We ran r2SCAN on rescaled PBEsol geometries on (0001) cleavage through a layer of interstitial N in Co (P6₃/mmc, no. 194) (4.78 N per nm² or 1 per 4 primitive cells of the plane, neutral cell, cut between atomic planes 1.98 Å apart) (remark: not checked against measurements) and found that its change in the relaxed work of separation per N atom (its segregation energy from the crystal to the new surface, negative if it embrittles) is -0.74 eV, its relative change in the relaxed work of separation (from the pure crystal's) is -12.9 % and its relaxed work of separation (both faces together) is 3.82 J/m².